| compound | space group | case | method | remark | result | experiment |
|---|---|---|---|---|---|---|
| KNdTi2O6 | P2/m | - | r2SCAN | - | formation energy -3.25 eV/atom | - |
| Hf2Ga2C | P-3m1 | (0001) facet | learned potential, on a structure that it relaxed and DFT didn't | - | machine-learning force field (MLFF) adsorption energy ΔE_ads of H at a geometry relaxed only with the MLFF -0.19 eV | - |
| MgPtCu | Pnma | - | r2SCAN | - | formation energy -0.49 eV/atom | - |
| KBaFe2O6 | R-3m | - | r²SCAN+U | - | mean atomic volume 12.7 Å³/atom | - |
| Zn3Be2Se5 | C2 | (100) surface | DD-RSH-CAM, with the vacuum from r²SCAN | - | depth of the valence band maximum below the vacuum level from DD-RSH-CAM 6.29 eV; EA (DD-RSH-CAM) 2.40 eV | - |
| CeTa3 | Pm-3m | (110) facet | PBE | perhaps lowered by a distortion | surface energy 1.04 J/m^2 | - |
| GaSe grown at 900 °C (anion share 1) with Be at a doping level of 10^17.5 cm⁻³ | - | - | Our DFT code (r²SCAN) | - | log₁₀ of the free-hole density n_h in cm⁻³ 16.73; common logarithm of the solubility per cubic centimeter 18.32; supersaturation expressed as a chemical potential difference -0.279 eV | - |
| PtCdSb | F-43m | (111) surface | RPBE | - | RPBE-calculated hydrogen adsorption energy ΔE_H* -0.05 eV; RPBE-calculated adsorption energy E_ads for CO -0.61 eV; E_ads(H) − E_ads(CO) (RPBE) 0.56 eV | - |
| scheelite-type BiAsO4 | - | - | r²SCAN+D4 | - | calculated density 7.67 g/cc; E_compound − E_competing phases -144 meV atom⁻¹ | density = 7.64 g/cm³ (tetrarooseveltite, scheelite type, from X-ray cell) |
| Rb2PdTe2 | Immm | - | r²SCAN+rVV10 | - | mean atomic volume 34.6 Å³/atom | - |
| Na2HfF6 | C2/c | - | r2SCAN | - | mean atomic volume 12.8 Å³/atom | - |
| two-thirds Cl-terminated, one-third N-terminated Ge(111) surface held at +1% strain | - | - | PBEsol | counted from the hydrogen-terminated face | additional surface stress 3.06 N/m | - |
| CsPt2B2 | I4/mmm | - | r²SCAN+rVV10 | - | calculated electronic band gap 0.00 eV | - |
| ZnTe grown at 900 °C (anion share 0.4) with P at a doping level of 10^17 cm⁻³ | - | - | Our DFT code (r²SCAN) | an upper limit | log₁₀(compensating charge density/cm⁻³) 12 | - |
| Ti in STF-type silica with 4 Ge | - | - | Our DFT code (PBE-D4) | - | energy released on binding CH3CN 61.8 kJ/mol; calculated density 2.05 g/cc; limiting pore diameter 4.5 Å | - |
| F\|Si3\|CH3 at −1% strain with 17×10¹² holes per cm² | - | - | VASP (PBE, rigid bands) | - | ΔE_g (Stark) 17 meV | - |